Computed values

hafnium dioxide (Pca2_1), carbon atom occupying an oxygen lattice site (C_O), charge -1, spin 1/2, on the O site with 4 Hf at a mean 2.18 Å, about C1 symmetry, nucleus: O with 4 Hf at 2.12 to 2.26 Å, 2.53 Å from the atom with the most spin by HSE (remark: the electron may be partly the host's own) → principal component of A(¹⁷O) with the smallest absolute value -23.0 MHz, ¹⁷O HFC principal value Aii (second largest in magnitude) -23.4 MHz, ¹⁷O HFC principal value Aii (greatest in magnitude) -54.1 MHz, core spin-polarisation contribution to A_iso(¹⁷O) 8.11 MHz
alpha-aluminium oxide (R-3c), yttrium atom occupying an aluminum lattice site (Y_Al), charge +1, spin 1/2, about C1 symmetry, nucleus: O with 3 Al at 1.86 to 1.95 Å and 1 Y at 2.14 Å, 2.25 Å from the atom with the most spin by HSE → principal component of A(¹⁷O) with the smallest absolute value -8.94 MHz, ¹⁷O HFC principal value Aii (second largest in magnitude) -9.22 MHz, ¹⁷O HFC principal value Aii (greatest in magnitude) -110 MHz, core spin-polarisation contribution to A_iso(¹⁷O) 27.9 MHz
IGZO (P2/m), fluorine interstitial (F_i), Ga and Zn ordered in rows, charge +2, spin 3/2, about Cs symmetry, nucleus: O with 1 Ga at 1.90 Å and 2 Zn at 1.98 to 2.02 Å, 6.61 Å from the atom with the most spin, mean of 2 alike by HSE → principal component of A(¹⁷O) with the smallest absolute value -0.41 MHz, ¹⁷O HFC principal value Aii (second largest in magnitude) -0.51 MHz, ¹⁷O HFC principal value Aii (greatest in magnitude) -57.9 MHz, core spin-polarisation contribution to A_iso(¹⁷O) 16.5 MHz
anatase titania, iron atom occupying a titanium lattice site (Fe_Ti), charge 0, spin 2, about D2d symmetry, nucleus: O with 2 Ti at 1.91 to 1.95 Å and 1 Fe at 1.96 Å, 1.96 Å from the atom with the most spin, mean of 4 alike by HSE → principal component of A(¹⁷O) with the smallest absolute value -11.4 MHz, ¹⁷O HFC principal value Aii (second largest in magnitude) -13.4 MHz, ¹⁷O HFC principal value Aii (greatest in magnitude) -16.4 MHz, core spin-polarisation contribution to A_iso(¹⁷O) 2.26 MHz
zincite (zinc(II) oxide), vacancy-vacancy pair (V_O–V_O), charge +1, spin 1/2, about C1 symmetry, nucleus: O with 4 Zn at 1.94 to 1.99 Å, 1.94 Å from the atom with the most spin, mean of 2 alike by HSE (remark: this charge is never the stable one) → principal component of A(¹⁷O) with the smallest absolute value -15.0 MHz, ¹⁷O HFC principal value Aii (second largest in magnitude) -15.1 MHz, ¹⁷O HFC principal value Aii (greatest in magnitude) -27.1 MHz, core spin-polarisation contribution to A_iso(¹⁷O) 2.99 MHz
α-quartz silicon dioxide (P3_221), hafnium-hydrogen pair (Hf_Si–H_i), charge 0, spin 1/2, about C1 symmetry, nucleus: O with 1 Si at 1.60 Å and 1 Hf at 1.92 Å, 2.3 Å from the atom with the most spin by HSE (remark: this charge is never the stable one) → principal component of A(¹⁷O) with the smallest absolute value -33.7 MHz, ¹⁷O HFC principal value Aii (second largest in magnitude) -33.9 MHz, ¹⁷O HFC principal value Aii (greatest in magnitude) -53.3 MHz, core spin-polarisation contribution to A_iso(¹⁷O) 4.64 MHz
MgO (Fm-3m), vacancy of Mg next to interstitial H, charge 0, spin 1/2, about C4v symmetry, nucleus: O with 6 Mg at 2.08 to 2.15 Å, 2.94 Å from the atom with the most spin, mean of 4 alike by HSE (remark: HSE06, which gave the structure, may spread the hole too far) → principal component of A(¹⁷O) with the smallest absolute value 2.84 MHz, ¹⁷O HFC principal value Aii (second largest in magnitude) 2.86 MHz, ¹⁷O HFC principal value Aii (greatest in magnitude) -12.2 MHz, core spin-polarisation contribution to A_iso(¹⁷O) 4.03 MHz
cubic indium sesquioxide, titanium-vacancy pair (Ti_In–V_In), charge -1, spin 1/2, on the In site with 6 O at a mean 2.18 Å and the In site with 6 O at a mean 2.19 Å, about C1 symmetry, nucleus: O with 3 In at 2.20 to 2.27 Å, with the most spin by HSE (remark: this charge is never the stable one) → principal component of A(¹⁷O) with the smallest absolute value 76.3 MHz, ¹⁷O HFC principal value Aii (second largest in magnitude) 77.0 MHz, ¹⁷O HFC principal value Aii (greatest in magnitude) -301 MHz, core spin-polarisation contribution to A_iso(¹⁷O) 109 MHz
m-zirconium oxide, carbon interstitial (C_i), charge +1, spin 1/2, about C1 symmetry, nucleus: O with 4 Zr at 2.10 to 2.26 Å, 2.57 Å from the atom with the most spin by HSE (remark: this charge is never the stable one) → principal component of A(¹⁷O) with the smallest absolute value -13.1 MHz, ¹⁷O HFC principal value Aii (second largest in magnitude) -13.2 MHz, ¹⁷O HFC principal value Aii (greatest in magnitude) -21.4 MHz, core spin-polarisation contribution to A_iso(¹⁷O) 1.86 MHz
Si2N2O (Cmc21), O on N's site, charge -2, spin 1/2, about C1 symmetry, nucleus: O with 2 Si at 1.61 to 1.71 Å, 3.65 Å from the atom with the most spin by HSE (remark: this charge is never the stable one) → principal component of A(¹⁷O) with the smallest absolute value -46.8 MHz, ¹⁷O HFC principal value Aii (second largest in magnitude) -47.1 MHz, ¹⁷O HFC principal value Aii (greatest in magnitude) -54.7 MHz, core spin-polarisation contribution to A_iso(¹⁷O) 0.88 MHz